C_i near the SiO2/4H-SiC(1-100) interface, 0.6 Å from interface 2 on the a-SiO2 side, q = +2: 1 O + 1 Si neighbours, q = -2: 3 Si neighbours by HSE06 (remark: one site in one model; includes a wider rearrangement of the stack; this method missed its lab check; includes rebonding) → optical charge-transition level from charge -1 to 0, relative to the 4H-SiC VBM 1.34 eV, relaxation energy after the vertical transition from charge -1 to 0 1.56 eV, offset ΔQ of the potential energy minima in the configuration coordinate diagram, 0/-1 15.2 amu^½ Å